Formula, Space group, Case, Theory, Result
Mg4ZnO5, I4/m, -, DFT (r2SCAN), D_calc 4.30 g cm⁻³; energy above the lowest-energy combination of other phases 17 meV atom⁻¹; cohesive energy of the solid 4.94 eV/atom
Ba4Ir6O19, I23, -, DFT (r2SCAN), D_calc 7.94 g cm⁻³; energy above the lowest-energy combination of other phases -9 meV atom⁻¹; cohesive energy of the solid 5.19 eV/atom; density of states at the Fermi level 0.28 per eV per atom
(2 1 0)-oriented CaAuGa surface, No. 62, -, DFT (r2SCAN), vacuum work function 3.30 eV
NaYSnTe3, Imm2, "temperature: 600, bands: hse06, carriers: holes, doping: 19", r²SCAN's bands fitted to HSE06's (with spin-orbit coupling), band gap used in the calculation (HSE06 with spin-orbit coupling) 1.48 eV
(1 0 5)-oriented Hg2TlBi2 surface, No. 139, -, r²SCAN+rVV10, specific surface energy 0.44 J/m2
(2 2 1)-oriented Mg3GaN surface, No. 221, -, DFT (PBEsol), specific surface energy 1.10 J/m2
GeSiAs2, R3m, -, r²SCAN+rVV10, shear modulus 26 GPa; Young's modulus (Y) 64 GPa
BaSr3Cu2O6, Pmm2, -, DFT (r2SCAN), shear modulus 53 GPa; Young's modulus (Y) 136 GPa